DFT results

r2SCAN run on C₄N₃Na (P1̄, No. 2) finished: electric field gradient Vzz at Na = 0.60 ×10²¹ V/m², asymmetry parameter of the electric field gradient at Na = 0.93, size of the Na NMR quadrupolar coupling CQ = 1.50 MHz, highest NQR transition frequency for Na = 0.851 MHz
r2SCAN run on BaInRh (Pnma, No. 62) finished: electric field gradient Vzz at Ba = 6.85 ×10²¹ V/m², asymmetry parameter of the electric field gradient at Ba = 0.79, size of the Ba NMR quadrupolar coupling CQ = 39.1 MHz, highest NQR transition frequency for Ba = 21.5 MHz, electric field gradient Vzz at Rh = -5.64 ×10²¹ V/m², asymmetry parameter of the electric field gradient at Rh = 0.40
r²SCAN+rVV10 run on Br₆CeY (C2/m, No. 12) finished: net spin moment = 0.12 Bohr magnetons per atom
HSE06 run on LiMn(HPO4)2 (P21212) finished: largest absolute integrated magnetization in any Mn atomic sphere = 3.35 μB